Calculated properties

According to DFT-r2SCAN, tetragonal AgCu2GaO4 (I-42m, #121) has a formation energy from the elements of -0.95 eV/atom. According to DFT (LDA), α-Ge3N4 (-2.4% uniaxial strain along [11-20]) has a calculated smallest direct gap of 2.632 eV. According to r2SCAN+D3(BJ), triclinic Sb2SnSe5 (P1, #1) (-2.4% biaxial strain in the (001) plane) has a cell volume per atom of 32.4 Å^3/atom. At the DFT-r2SCAN level, rhombohedral BaMgTl2Cl6 (R-3, #148) (on the lattice of SrMgTl2Cl6) shows a lowest Γ-point phonon frequency excluding acoustic modes (imaginary reported as negative) of 32.38 1/cm, a ⟨ε_∞⟩ of 3.268, a directionally averaged long-wavelength refractive index of 1.808 and a n_e − n_o of -0.051. At the DFT-PBEsol level, trigonal In3Ga2AlN6 (P3m1, #156) shows a K_0 of 157 GPa. According to DFT (LDA), Li2SrSiO4 (I-42m) (remark: doubtful: it includes the strain energy of another functional's geometry) has a formation energy from the elements of -3.01 eV/atom. According to DFT-PBEsol, SrMgZn5 (I-4m2) has a ρ(300 K) of 18.7 μΩ cm. At the r2SCANh level, SnSe2O6 (P21/c) shows a calculated VBM–CBM gap of 4.81 eV. According to DFT-PBEsol, tetragonal Mn4Fe2GeSi (P-4m2, #115) (remark: doubtful) has a K_0 of 241 GPa. According to GAM, trigonal SnAs2O6F2 (P-3m1, #164) (remark: doubtful) has a directional harmonic mean hole mass ⟨1/m_h*⟩⁻¹ of 2.022 mₑ. According to DFT-PBEsol, Na2ZrF6 (P-62m) has a VRH shear modulus G of 28.68 GPa, a Young's modulus (Voigt–Reuss–Hill average) of 74.78 GPa, a stiffness matrix element C11 of 99.84 GPa, a stiffness matrix element C12 of 50.89 GPa and a stiffness matrix element C13 of 30.02 GPa. According to DFT-r2SCAN, CuAu-ordered AgInSe2 (P-4m2, #115) has a formation energy from the elements of -0.52 eV/atom. Experimentally, AgInSe2 (I-42d) has a formation enthalpy of -241.8 kJ/mol.